First-principles data

α-cristobalite SiO₂ cut along the (101) plane and hydroxylated to 4.9 Q³ Si–OH groups per nm², etch step (*O)3Si(OCH3) + HF(g) → (*O)3SiF + CH3OH(g) (HF replacing OCH3), simulation box with 1.63 nm² in-plane area | r2SCAN+rVV10 | computed pre-reaction bandgap of the thin slab with surface states 6.26 eV | computed electronic band gap of the thin slab in the transition structure, with surface states included 6.57 eV | computed band gap Eg of the thin slab after reaction (surface states included, any gas-phase product removed) 6.70 eV
Si(111), with one H on each top Si atom, etch step (*Si)SiH3 + H(g) → *Si• + SiH4(g) (H• breaking the last Si-Si back bond), 1.15 nm² cell | HSE06-D3(BJ)//r2SCAN+rVV10 (remark: its k-points omit Γ, so the gap may be too wide) | computed pre-reaction bandgap of the thin slab with surface states 1.85 eV | slab HOMO energy vs. vacuum before the reaction step -5.28 eV | lowest unoccupied orbital energy of the initial slab on the absolute vacuum scale -3.43 eV | computed band gap Eg of the thin slab after reaction (surface states included, any gas-phase product removed) 1.50 eV | vacuum-aligned highest occupied level of the product slab, free of gaseous products -5.30 eV | vacuum-aligned lowest unoccupied level of the product slab, free of gaseous products -3.80 eV
amorphous Si3N4 with 4.3 NH2 and 4.3 NH per nm², etch step (*N)3SiF + H2O(g) → (*N)2SiF(OH) + *NH (H2O breaking the Si-N back bond), at the Si that starts bonded to F at 1.61, N at 1.74, N at 1.74 and N at 1.75 Å, whose 1.74 Å bond breaks, 1.16 nm² cell | HSE06-D3(BJ)//r2SCAN+rVV10 (remark: its edge-sharing tetrahedra may be unusually reactive; one patch of a glass that a learned potential made; one site of one small amorphous model; the surface is metastable, as it has a lower form) | computed E_gap (thin slab, incl. surface states, products adsorbed) 4.71 eV